Computed values

At the TASK level, GaAl<sub>2</sub>P<sub>3</sub> (P3m1, No. 156) (biaxial ε<sub>∥</sub> = -1.2%, (0001) plane) shows a calculated lowest direct bandgap of 3.358 eV. According to HSE06 hybrid DFT, half-Heusler CuMgBi (F-43m) (at 3 GPa) has a lowest zone-center optical phonon frequency (negative if imaginary) of 153.2 1/cm. At the PBEsol+D3(BJ) level, SrAgSi<sub>3</sub> (I4mm, No. 107) shows an atomic volume of 18.5 Å³/atom. At the AM05 level, Co<sub>2</sub>Ag<sub>3</sub> (R-3m, No. 166) (remark: doubtful: it includes the strain energy of another functional's geometry) shows a formation enthalpy of 0.40 eV atom⁻¹.